At the r2SCAN on r2SCAN+rVV10 geometries level, an O atom (bonded to C and Al; accepting an H bond from O) of intact adsorbed AlMe2(OiPr) on α-quartz SiO2(0001) with 9.7 geminal silanols per nm² (coverage 0.70 per nm²) shows a Bader charge of O (ground state) of -1.37 e, a Bader charge of O (with the core hole, counting its charge) of -0.79 e and an adsorbate's gain of Bader electrons with the core hole (which overstates the charge transfer) of 0.12.
According to r²SCAN, C_O in alpha-Al₂O₃ (charge +2, atom: O with 1 C at 1.60 Å and 3 Al at 1.91 to 1.98 Å, 1.6 Å from the defect) has a Bader charge of O (ground state) of -1.40 e and a change in the Bader charge of O (from the perfect crystal) of 0.27 e.
At the r²SCAN level, Mg_Zn–Li_Zn in monoclinic InGaZnO₄ (space group P2/m, no. 10) (Ga and Zn ordered in rows, charge -1, atom: O with 2 Ga at 1.87 Å, 1 Li at 2.03 Å and 1 Mg at 2.15 Å, 2.0 Å from the defect) shows a Bader charge of O (ground state) of -1.37 e and a change in the Bader charge of O (from the perfect crystal) of -0.07 e.
According to r2SCAN on r2SCAN+rVV10 geometries, a surface O atom (bonded to 2 Hf, and to Hf of the adsorbate; 0.2 Å below the adsorbate-free surface's top heavy atom) beside intact adsorbed HfCl4 on fluorinated monoclinic HfO2(001), with 7.6 bridging F per nm² (coverage 0.95 per nm²) (remark: one of several forms of this termination; the surface is metastable, as it has a lower form) has a Bader charge of O (ground state) of -1.27 e and a Bader charge of O (with the core hole, counting its charge) of -0.78 e.
At the r²SCAN level, O trapped at a vacancy of Ni in NiAl (space group Pm-3m) (O next to 4 Al and 1 Ni) shows a Bader charge of O of -1.71 e and a Bader volume of O of 11.6 Å³.
According to r2SCAN on r2SCAN+rVV10 geometries, a surface O atom (bonded to Ru, and to P of the adsorbate; 0.9 Å above the adsorbate-free surface's top heavy atom) beside reacted PCl3 (split into ClP (on O and Ru) and 2 × Cl (on Ru)) on Ru(0001), with a quarter layer of O in hcp hollows (2×2) (coverage 0.99 per nm²) (remark: other products may be lower) has a Bader charge of O (ground state) of -1.29 e and a Bader charge of O (with the core hole, counting its charge) of -0.85 e.
According to r²SCAN, Hᵢ–Al_Ti in anatase (TiO₂) (charge state 0) has a Bader charge of O (one atom 4.5 Å from the defect's centre) of -1.16 e and a Bader charge of O (one atom 4.9 Å from the defect's centre) of -1.15 e.
At the r²SCAN level, N_O–C_O in monoclinic HfZrO₄ (space group Pc, no. 7) (polar orthorhombic phase, alternating Hf and Zr (001) layers, charge state -1, one O site coordinated by 2 Hf (2.12–2.24 Å) and 2 Zr (2.15–2.26 Å), the other by 2 Zr (2.04–2.16 Å) and 1 Hf (2.13 Å)) shows a Bader charge of O (one atom 4.3 Å from the defect's centre) of -1.34 e and a Bader charge of Hf (one atom 4.4 Å from the defect's centre) of 2.65 e.
At the r2SCAN on r2SCAN+rVV10 geometries level, a surface O atom (bonded to 3 Ti, and to Hf of the adsorbate; level with the adsorbate-free surface's top heavy atom) beside the adsorbed product of the step O-H* + Hf(NMe2)4 → O-Hf(NMe2)3* + HNMe2 on TiN(111), with a full layer of O in the places of the next N, and H on one O in three (coverage 1.08 per nm²) (remark: an idealized termination; the product may have lower forms) shows a Bader charge of O (ground state) of -1.36 e and a Bader charge of O (with the core hole, counting its charge) of -0.85 e.
At the r2SCAN on r2SCAN+rVV10 geometries level, an O atom (in C9H10O2Ru; bonded to C) of reacted RuCpEt(CO)2 (inserted into a surface Si-N bond) on non-crystalline Si₃N₄ functionalized with NH₂ at 4.3 groups/nm² and NH at 4.3 groups/nm² (at a coverage of 0.86/nm²) (remark: one small patch, and a learned potential made the glass; the surface is metastable, as it has a lower form; other products may be lower) shows a Bader charge of O (ground state) of -1.21 e, a Bader charge of O (with the core hole, counting its charge) of -0.73 e and an adsorbate's gain of Bader electrons with the core hole (which overstates the charge transfer) of 0.15.
At the r²SCAN level, V_O–N_O in cubic Sc₂O₃ (charge state +1) shows a Bader charge of O (mean over 2 atoms 3.4 Å from the defect's centre) of -1.37 e, a Bader charge of Sc (mean over 2 atoms 3.5 Å from the defect's centre) of 2.03 e, a Bader charge of O (one atom 3.7 Å from the defect's centre) of -1.41 e, a Bader charge of O (one atom 3.8 Å from the defect's centre) of -1.40 e, a Bader charge of O (one atom 4.0 Å from the defect's centre) of -1.38 e and a Bader charge of O (one atom 4.1 Å from the defect's centre) of -1.38 e.
At the r²SCAN level, interstitial O in zinc-blende GaAs (space group F-43m) (charge 0, atom: O with 1 As at 1.76 Å and 1 Ga at 1.83 Å, part of the defect) shows a Bader charge of O (ground state) of -1.17 e.
According to r2SCAN on r2SCAN+rVV10 geometries, a surface O atom (bonded to 3 Zr, and to Zr of the adsorbate; 0.9 Å below the adsorbate-free surface's top heavy atom) beside the adsorbed product of the step O-Zr(C5H5)(NMe2)2* + O3 → O-Zr(NMe2)2(C5H5O3)* (earlier: ZrCp(NMe2)3 binds at O-H and loses NMe2 as HNMe2) on surface-hydroxylated m-ZrO₂(-111) (4.5 OH_br/nm²) (at a coverage of 0.75/nm²) (remark: the product may have lower forms) has a Bader charge of O (ground state) of -1.36 e and a Bader charge of O (with the core hole, counting its charge) of -0.84 e.
At the r2SCAN on r2SCAN+rVV10 geometries level, an O atom (bonded to 2 O) of intact adsorbed O3 on Ir(111), with a quarter layer of O in fcc hollows (2×2) (coverage 0.98 per nm²) (remark: at best metastable, as a reacted form is lower) shows a Bader charge of O (ground state) of 0.03 e, a Bader charge of O (with the core hole, counting its charge) of -0.01 e and an adsorbate's gain of Bader electrons with the core hole (which overstates the charge transfer) of 0.88.
At the r²SCAN level, V_O–Al_Ge in rutile GeO₂ (space group P4₂/mnm, no. 136) (charge -1, atom: O with 1 Al at 1.86 Å and 2 Ge at 1.87 to 1.89 Å, 1.9 Å from the defect) (remark: the vacancy's electrons may be shared out unevenly) shows a Bader charge of O (ground state) of -1.40 e and a change in the Bader charge of O (from the perfect crystal) of -0.11 e.
At the r2SCAN on r2SCAN+rVV10 geometries level, an O atom (in C5O5W; bonded to C, and to Mo of the surface) of the adsorbed product of the step W(CO)6 → W(CO)5* + CO* on adsorbate-free Mo(110) (at a coverage of 0.89/nm²) (remark: the product may have lower forms) shows a Bader charge of O (ground state) of -1.14 e, a Bader charge of O (with the core hole, counting its charge) of -0.76 e and an adsorbate's gain of Bader electrons with the core hole (which overstates the charge transfer) of 0.87.
According to r²SCAN, an O atom (bonded to 1 W at 1.96 Å and 2 Zr at 2.07 to 2.14 Å; 1.9 Å into the orthorhombic Hf0.5Zr0.5O2 from the electrode's outer plane that the polarization points away from) in a stack of Hf₀.₅Zr₀.₅O₂ (orthorhombic) between two W(001) contacts (remark: one small model of the interface) has a Bader charge of O (ground state) of -1.30 e and a gain of electrons on the atom with a core hole (in the bands within about 1 eV of the Fermi level) of -0.02.